DFT results

Within r²SCAN, Y3Sb2Te (#164) is found to have a min. optical phonon freq. at Γ (imag. as negative) of 79.55 cm-1. Y2CoZnC (#123) was studied in PET-OMat-S (machine-learned potential), where its min. optical phonon freq. at Γ (imag. as negative) equals 56.90 cm-1. Within GFN1-xTB (tight binding), In5As4Sb (#119) is found to have a min. optical phonon freq. at Γ (imag. as negative) of -27.34 cm-1. Within rVV10, SnC2N2S2 (#2) is found to have a min. optical phonon freq. at Γ (imag. as negative) of 39.79 cm-1. Within HSE, Bi2O2S (#164) ((0001)-plane biaxial strain: +2%, cell clamped out of plane) is found to have a min. optical phonon freq. at Γ (imag. as negative) of 34.02 cm-1. CoAu5 (#65) was studied in PET-OMat-S (machine-learned potential) (remark: not the ground state; doubtful: it relaxed to a cell whose proportions differ from the given one's by over 8%), where its min. optical phonon freq. at Γ (imag. as negative) equals 59.81 cm-1. Within GGA-PBEsol, SrIn2H2 (#164) is found to have a min. optical phonon freq. at Γ (imag. as negative) of 82.63 cm-1. Within PET-OMat-S (machine-learned potential), Mg4Zn4S7Se (P3m1) is found to have a min. optical phonon freq. at Γ (imag. as negative) of 26.41 cm-1, an average κL at 300 K of 9.381 W/(m K), a lattice thermal conductivity perpendicular to the c axis at 300 K of 11.01 W/(m K), a c-axis component of the lattice thermal conductivity tensor at 300 K of 6.122 W/(m K) and a lattice thermal conductivity (κxx + κyy + κzz)/3 at 300 K with one isotope per element of 9.726 W/(m K). Within GGA-PBEsol, Li2CdSnBr6 (#146) (ε_biax = +0.75% in the (10-10) plane) is found to have a min. optical phonon freq. at Γ (imag. as negative) of 50.98 cm-1. Cd2HgSeTe2 (#8) was studied in Stillinger-Weber (force field), where its min. optical phonon freq. at Γ (imag. as negative) equals 55.98 cm-1. BaMgAg2V2O8 (#147) (+1.5% axial strain in the [1-100] direction) was studied in PET-OMAD-S (machine-learned potential), where its min. optical phonon freq. at Γ (imag. as negative) equals 27.56 cm-1. YPd6Al (#123) was studied in MACE-MPA-0 (machine-learned potential), where its min. optical phonon freq. at Γ (imag. as negative) equals 79.34 cm-1.